Al, +0.8% biaxial strain in the (111) plane; EAM (force field); energy relative to the unstrained cell: 0.822 meV/atom; mean in-plane stress, positive in tension: 0.993 GPa
CuAu-I Ga<sub>0.5</sub>Al<sub>0.5</sub>As, +2.4% biaxial strain in the (110) plane, other dimensions held; PET-MAD-S 1.6 (machine-learned potential); energy relative to the unstrained cell: 11.94 meV/atom; mean in-plane stress, positive in tension: 3.357 GPa